Simulation summary

| crystal | system | functional | remark | result |
|---|---|---|---|---|
| hydroxylated α-cristobalite SiO2(101) (4.9 single silanols/nm²) | tricarbonyl(trimethylenemethane)ruthenium adsorbed, surface cell area 1.63 nm², p = 10 Pa | transition-state theory on HSE06-D3(BJ)//r²SCAN+rVV10 | not checked against measurements | common logarithm of the fraction of sites occupied by the intact molecule at equilibrium at 250 °C, disregarding reactions -7.3 |
| amorphous HfO2 with 6.7 OH per nm² | HfCl4 adsorbed on a full inhibitor layer of butylamine (bound by BuNH2 + OH* → C4H10N* + H2O; 4.2 per nm²), 1.19 nm² cell, gas at 10 Pa | transition-state theory on HSE06-D3(BJ)//r²SCAN+rVV10 | not checked against measurements; it binds more strongly between the inhibitors; one patch of a glass that a learned potential made; rates may be too high at low temperature; with estimated vibrations | common logarithm of the fraction of sites occupied by the intact molecule at equilibrium at 250 °C, disregarding reactions -5.3 |
| Ru (0001), bare | bis(ethylcyclopentadienyl)ruthenium adsorbed on a full inhibitor layer of benzoic acid (bound by PhCOOH → C7H5O2* + ½ H2; 1.9 per nm²), surface cell area 1.57 nm², p = 10 Pa | transition-state theory on optB88-vdW//r²SCAN+rVV10 | not checked against measurements; with estimated vibrations | common logarithm of the fraction of sites occupied by the intact molecule at equilibrium at 250 °C, disregarding reactions -4.4 |
| bare Cu(111) | tricarbonyl(1,3-cyclohexadiene)ruthenium adsorbed on a full inhibitor layer of acetylacetone (enol) (bound by Hacac → C5H7O2* + ½ H2; 2.7 per nm²), 1.48 nm² cell, gas at 10 Pa | transition-state theory on r²SCAN+rVV10 | not checked against measurements; the inhibitors move aside, over an unknown barrier; with estimated vibrations | common logarithm of the fraction of sites occupied by the intact molecule at equilibrium at 250 °C, disregarding reactions -11.6 |
| W (110), bare | MoCl5 adsorbed on a full inhibitor layer of CF3C2H4SH (bound by CF3C2H4SH → C3H4SF3* + ½ H2; 6.1 per nm²), surface cell area 1.48 nm², p = 10 Pa | transition-state theory on rev-vdW-DF2//r²SCAN+rVV10 | not checked against measurements; with estimated vibrations | common logarithm of the fraction of sites occupied by the intact molecule at equilibrium at 400 °C, disregarding reactions -11.7 |
| NH-functionalized TiN(111) with all sites of the next N plane taken by NH | tricarbonyl(trimethylenemethane)ruthenium adsorbed, surface cell area 0.93 nm², p = 10 Pa | transition-state theory on r²SCAN+rVV10 | not checked against measurements | common logarithm of the fraction of sites occupied by the intact molecule at equilibrium at 250 °C, disregarding reactions -8.9 |